Calculated properties

O vacancy near the amorphous HfO₂/amorphous In₂O₃ interface, a-In₂O₃ side, 4.2 Å from interface 2, site with 4 In nearest neighbors by HISS (remark: one site in one model; one charge is only metastable; the defect moves or rebonds away from this site; not converged with the cell's size; a lower structure may be missing; the same calculation in HSE06 missed its lab check) → (+2/0) charge transition level above the VBM of amorphous In₂O₃ 4.16 eV